Simulation summary

When neutral lithium in an interstitial position (Li_i) in K2PdO2 [#36] (pure-element reservoirs, 30-atom supercell) is calculated with PBEsol (remark: doubtful), the defect formation energy is 1.20 eV.
We ran r²SCAN on the (100) W5Ag2 surface [#12] (9.2 Å thin film) and found that its mean distance to the nearest neighbour is 2.681 Å, its distance between the film's outermost nuclei is 8.047 Å and its shortest distance between two atoms is 2.644 Å.
When the (110) Ta2MnFe surface [#225] (4.3 Å thin film) is calculated with r2SCAN+SOC, the density of states within about 0.2 eV of the Fermi level is 0.812 states/eV per atom, the largest spin moment on one atom is 2.858 μB and the largest orbital moment on one atom, in size is 0.057 μB.
When ordered Ga1.5Al0.5NP [#160] is calculated with rMGGAC, the density of states within about 0.4 eV of the Fermi level is 0.040 states/eV per atom.
When Bi2Fe4SO8 [#6] (distant pair) is calculated with r²SCAN (remark: not the ground state), the net spin moment of the cell is 40 μB, the largest spin moment on one atom is 4.013 μB and the interaction energy of the pair (negative for attraction) is -0.095 eV.
We ran PBEsol on a substitutional cobalt atom (Co_Ti) in alpha-Ti [#194] (1 of 36 replaced) and found that its density of states within about 0.4 eV of the Fermi level is 1.336 states/eV per atom.
We ran mBEEF on manganese substituting for boron (Mn_B) in zincblende BN (1 of 27 replaced) and found that its net spin moment of the cell is 4 μB.
We ran r²SCAN on cobalt substituting for zinc (Co_Zn) in stannite Cu2ZnGeTe4 (1 of 4 replaced) (remark: doubtful: the moment doesn't fit the electron count, so bands are partly filled on this k-mesh) and found that its net spin moment of the cell is 2.853 μB and its largest spin moment on one atom is 2.211 μB.